| Formula | Space group | Case | Functional | Remark | Result |
|---|---|---|---|---|---|
| w-aluminum nitride | - | Ti$_\text{Al}$-Hf$_\text{Al}$ associate, charge state -1, total spin 3/2, approximate point group C1 | PBEsol on HSE06 geometries | the ground state is unsure | sum of Al atomic spin populations 0.42 electrons; sum of Hf atomic spin populations 0.48 electrons; sum of N atomic spin populations 0.59 electrons; sum of Ti atomic spin populations 1.51 electrons |
| alpha-alumina | - | Zr$_\text{Al}$-Si$_\text{Al}$ associate, charge state -1, total spin 1/2, approximate point group C1 | PBEsol on HSE06 geometries | this charge is never the stable one | sum of Al atomic spin populations 0.10 electrons; sum of O atomic spin populations 0.34 electrons; sum of Si atomic spin populations 0.02 electrons; sum of Zr atomic spin populations 0.54 electrons |
| 4H-silicon carbide | - | Ge$_\text{Si}$-Al$_\text{Si}$ associate, S = 1/2 defect in 4H, Q = 0, occupying two Si_h sites, ~C1 symmetry | DD-PBE0 on HSE06 geometries | probably depends on the cell's size | sum of Al atomic spin populations 0.02 electrons; sum of C atomic spin populations 0.94 electrons; sum of Ge atomic spin populations 0.01 electrons; sum of Si atomic spin populations 0.03 electrons |
| HfZrO4 | Pc | Al on Hf's site next to Sc on Hf's site, polar orthorhombic phase, Hf and Zr in alternate (001) planes, charge -1, spin 1/2, about C1 symmetry | r2SCAN on HSE06 geometries | this charge is never the stable one | sum of Al atomic spin populations -0.01 electrons; sum of Hf atomic spin populations 0.00 electrons; sum of O atomic spin populations 1.02 electrons; sum of Sc atomic spin populations 0.00 electrons; sum of Zr atomic spin populations -0.01 electrons |
| A-lanthanum oxide | - | H$_\text{i}$-Al$_\text{La}$ associate, charge state 0, total spin 1/2, approximate point group C1 | PBEsol on HSE06 geometries | this charge is never the stable one; the cell is far too small for this state | sum of Al atomic spin populations 0.00 electrons; sum of H atomic spin populations 0.00 electrons; sum of La atomic spin populations 0.58 electrons; sum of O atomic spin populations 0.41 electrons |
| monoclinic zirconia | - | Ta$_\text{Zr}$-Al$_\text{Zr}$ associate, charge state +1, total spin 1/2, approximate point group C1 | PBEsol on HSE06 geometries | a lower, rearranged state exists | sum of Al atomic spin populations -0.01 electrons; sum of O atomic spin populations 1.04 electrons; sum of Ta atomic spin populations 0.00 electrons; sum of Zr atomic spin populations -0.04 electrons |
| monoclinic gallium oxide | - | Mg$_\text{Ga}$-Al$_\text{Ga}$ associate, S = 1/2 center of charge 0 and roughly C1 symmetry, on one Ga site coordinated by 6 O at 2.00 Å on average and another by 6 O at 2.00 Å on average | DFT-HSE06 | - | sum of Al atomic spin populations -0.01 electrons; sum of Ga atomic spin populations -0.01 electrons; sum of Mg atomic spin populations 0.00 electrons; sum of O atomic spin populations 1.02 electrons |
| zircon-type hafnium silicate | - | Al$_\text{Si}$-Al$_\text{Si}$ associate, -1 charge state, S = 1/2, symmetry close to Cs | DFT-HSE06 | this charge is never the stable one | sum of Al atomic spin populations -0.01 electrons; sum of Hf atomic spin populations -0.02 electrons; sum of O atomic spin populations 1.03 electrons; sum of Si atomic spin populations 0.00 electrons |